Within DFT (LDA), Ta$_5$W(110) (P4/mmm, #123) (9.2 Å film) (remark: doubtful) is found to have an average DOS within approximately ±0.2 eV of the Fermi level of 1.028 states/eV per atom. Sc2HfIn3 (P4/mmm) was studied in DFT-PBEsol, where its average DOS within approximately ±0.2 eV of the Fermi level equals 0.951 states/eV per atom. Ru$_2$CoCuAl$_4$ (P4mm, #99) was studied in HISS, where its average DOS within approximately ±0.2 eV of the Fermi level equals 0.291 states/eV per atom, its spin polarization near the Fermi level equals 6.50 % and its maximum local spin moment equals 1.423 μ_B. Within HSE12s, the (10-10) surface of WRu5 (P-62m) (4.1 Å film) is found to have an average DOS within approximately ±0.2 eV of the Fermi level of 0.743 states/eV per atom. Within DFT-PBEsol, a (10$\bar{1}$1)-cut slab of MgAg$_3$Ga$_3$ (about 13 Å thick (on the ordered crystal's own axes)) (remark: doubtful) is found to have an average DOS within approximately ±0.2 eV of the Fermi level of 0.272 states/eV per atom. Within HSEsol, the (110) surface of MgLa2 (P4/mmm) (7.9 Å film) is found to have an average DOS within approximately ±0.2 eV of the Fermi level of 1.051 states/eV per atom. Within DFT-PBEsol, Cu$_2$AlTeSe$_2$(100) (Cmc2$_1$, #36) (17.7 Å film) is found to have an average DOS within approximately ±0.2 eV of the Fermi level of 0.569 states/eV per atom. Within rVV10, RuS (P4/nmm, #129) is found to have an average DOS within approximately ±0.2 eV of the Fermi level of 0.339 states/eV per atom and an average v$_F$ of 4.661 10⁵ m/s. Within DFT-PBEsol, CoRhAs$_2$(010) (P2$_1$/m, #11) (7.0 Å film) (remark: doubtful) is found to have an average DOS within approximately ±0.2 eV of the Fermi level of 0.630 states/eV per atom. Within DFT-r2SCAN, Ti$_4$VPd$_3$(110) (P4/mmm, #123) (4.1 Å film) (remark: doubtful: the average over energy may be far from the value at the Fermi level itself, and can even change the other way) is found to have an average DOS within approximately ±0.2 eV of the Fermi level of 1.141 states/eV per atom. D023 MgAg$_3$(100) (10.2 Å film) was studied in DFT-HSE06 (remark: doubtful), where its average DOS within approximately ±0.2 eV of the Fermi level equals 0.312 states/eV per atom. Within DFT (LDA), Sc4Te4Se (C2/m) is found to have an average DOS within approximately ±0.2 eV of the Fermi level of 0.467 states/eV per atom. Within DFT-HSE06, a (010) film of Cr2B (about 7 Å thick) is found to have an average DOS within approximately ±0.2 eV of the Fermi level of 0.595 states/eV per atom. Within DFT-PBEsol, ordered Mg$_{1.5}$Zn$_{1.5}$La(11$\bar{2}$0) (R3m, #160) (5.0 Å film) (remark: doubtful) is found to have an average DOS within approximately ±0.2 eV of the Fermi level of 0.687 states/eV per atom. Within r2SCAN+rVV10, the (10-11) surface of W7Ni6 (R-3m) (4.1 Å film) is found to have an average DOS within approximately ±0.2 eV of the Fermi level of 1.094 states/eV per atom. The (100) surface of Co2AgCu (I4/mmm) (3.6 Å film) was studied in DFT-r2SCAN, where its average DOS within approximately ±0.2 eV of the Fermi level equals 0.536 states/eV per atom and its maximum local spin moment equals 2.109 μ_B. Within DFT-r2SCAN, Mg$_2$Ni$_4$C(001) (I4$_1$/amd, #141) (11.2 Å film) is found to have an average DOS within approximately ±0.2 eV of the Fermi level of 0.703 states/eV per atom. Within DFT-PBEsol, Sc5RuAl4 (P4/mmm) is found to have an average DOS within approximately ±0.2 eV of the Fermi level of 0.386 states/eV per atom, a Hill shear modulus of 53.11 GPa, a Hill-averaged Young's modulus of 134.2 GPa, an elastic constant C$_{11}$ of 144.7 GPa, an elastic constant C$_{12}$ of 72.00 GPa and an elastic constant C$_{13}$ of 80.58 GPa. Within rev-vdW-DF2, SrRh$_2$Sn$_2$(100) (I4/mmm, #139) (8.8 Å film) is found to have an average DOS within approximately ±0.2 eV of the Fermi level of 0.530 states/eV per atom. Within HSEsol, the (110) surface of Ca3Pt4Ga2 (C2/m) (7.8 Å film) (remark: doubtful) is found to have an average DOS within approximately ±0.2 eV of the Fermi level of 0.353 states/eV per atom. The (100) surface of Co3Pt4Ni (I4/mmm) (7.5 Å film) was studied in DFT-r2SCAN, where its average DOS within approximately ±0.2 eV of the Fermi level equals 0.903 states/eV per atom, its spin polarization near the Fermi level equals -51.45 % and its maximum local spin moment equals 2.255 μ_B. Sr$_3$Al$_2$SnGe(100) (Imm2, #44) (8.7 Å film) was studied in DFT-PBEsol (remark: doubtful), where its average DOS within approximately ±0.2 eV of the Fermi level equals 0.459 states/eV per atom. Nb$_2$CN(11$\bar{2}$0) (P$\bar{6}$m2, #187) (7.5 Å film) was studied in DFT-r2SCAN, where its average DOS within approximately ±0.2 eV of the Fermi level equals 0.612 states/eV per atom. Within AM05, the (110) surface of Sc3CP (Cmcm) (6.6 Å film) is found to have an average DOS within approximately ±0.2 eV of the Fermi level of 1.037 states/eV per atom.